Simulation summary

V5RuGa2 (P-4m2), Fe substituting for vanadium (site 1 of 2), 1 in 20 by PET-OMat-S (machine-learned potential) => energy of substitution 0.4 eV